We ran r2SCAN+rVV10 on HfO<sub>2</sub>:Ce (Pca2₁, Ce on 12.5% of cation sites) (in-plane cell vectors of the polar phase's (001) plane scaled by 0% biaxial strain, own orientation of lowest energy, one special quasi-random Hf<sub>28</sub>Ce<sub>4</sub>O<sub>64</sub> cell) (remark: not checked against measurements) and found that its energy relative to the polar Pca21 film is 0.0 meV per formula unit.

We ran DFT-LDA on gadolinium-doped HfO<sub>2</sub> in the polar Pca2_1 phase, Gd on 6.25% of cation sites with compensating V_O on 1.56% of O sites (in-plane cell vectors of the polar phase's (111) plane scaled by +2% biaxial strain, own orientation of lowest energy, one special quasi-random Hf<sub>30</sub>Gd<sub>2</sub>O<sub>63</sub> cell) (remark: not checked against measurements) and found that its energy relative to the polar Pca21 film is 0.0 meV per formula unit.

We ran DFT (PBEsol) on antipolar orthorhombic (Pbca) Hf<sub>0.5</sub>Zr<sub>0.5</sub>O<sub>2</sub> doped with 6.25 cat.% Sr, charge-compensated by oxygen vacancies on 3.12% of the O sites (in-plane cell vectors of the polar phase's (001) plane scaled by -2% biaxial strain, own orientation of lowest energy, one special quasi-random Hf<sub>15</sub>Zr<sub>15</sub>Sr<sub>2</sub>O<sub>62</sub> cell) (remark: not checked against measurements) and found that its energy relative to the polar Pca21 film is -47.8 meV per formula unit.

When HfO<sub>2</sub> with the monoclinic P21/c structure, La acceptors on 6.25% of the cation sublattice, O-site vacancies (1.56%) providing charge compensation (in-plane cell vectors of the polar phase's (111) plane scaled by +2% biaxial strain, own orientation of lowest energy, one special quasi-random Hf<sub>30</sub>La<sub>2</sub>O<sub>63</sub> cell) is calculated with HSE06 on r2SCAN+rVV10 geometries (remark: not checked against measurements), the energy relative to the polar Pca21 film is 7.0 meV per formula unit.

When antipolar orthorhombic (Pbca) Hf<sub>0.5</sub>Zr<sub>0.5</sub>O<sub>2</sub> doped with 12.5 cat.% Ga, charge-compensated by oxygen vacancies on 3.12% of the O sites (in-plane cell vectors of the polar phase's (001) plane scaled by -2% biaxial strain, own orientation of lowest energy, one special quasi-random Hf<sub>14</sub>Zr<sub>14</sub>Ga<sub>4</sub>O<sub>62</sub> cell) is calculated with DFT (PBEsol) (remark: not checked against measurements), the energy relative to the polar Pca21 film is -2.9 meV per formula unit.

We ran DFT (PBEsol) on polar orthorhombic (Pca21) ZrO2 with Sc on 12.5% of the cation sites and compensating vacancies on 3.12% of the O sites (clamped to the polar phase's (001) plane at +2% biaxial strain, in its own lowest orientation, one quasi-random Zr28Sc4O62 cell) (remark: not checked against measurements; the polar phase is strongly distorted) and found that its energy relative to the polar Pca21 film is -12.9 meV per formula unit.

When lutetium-doped ZrO<sub>2</sub> in the polar Pca2_1 phase, Lu on 6.25% of cation sites with compensating V_O on 1.56% of O sites (in-plane cell vectors of the polar phase's (001) plane scaled by +2% biaxial strain, own orientation of lowest energy, one special quasi-random Zr<sub>30</sub>Lu<sub>2</sub>O<sub>63</sub> cell) is calculated with r2SCAN+rVV10 (remark: not checked against measurements), the energy relative to the polar Pca21 film is -13.9 meV per formula unit.

We ran DFT-LDA on antipolar orthorhombic (Pbca) ZrO<sub>2</sub> doped with 6.25 cat.% Ba, charge-compensated by oxygen vacancies on 3.12% of the O sites (in-plane cell vectors of the polar phase's (111) plane scaled by -2% biaxial strain, own orientation of lowest energy, one special quasi-random Zr<sub>30</sub>Ba<sub>2</sub>O<sub>62</sub> cell) (remark: not checked against measurements) and found that its energy relative to the polar Pca21 film is -32.4 meV per formula unit.

When yttrium and tantalum co-doped Hf<sub>0.5</sub>Zr<sub>0.5</sub>O<sub>2</sub>, antipolar orthorhombic phase (Pbca), at 6.25% and 6.25% of cation sites, respectively (in-plane cell vectors of the polar phase's (001) plane scaled by -2% biaxial strain, own orientation of lowest energy, one special quasi-random Hf<sub>14</sub>Zr<sub>14</sub>Y<sub>2</sub>Ta<sub>2</sub>O<sub>64</sub> cell) is calculated with HSE06 on r2SCAN+rVV10 geometries (remark: not checked against measurements), the energy relative to the polar Pca21 film is -43.2 meV per formula unit.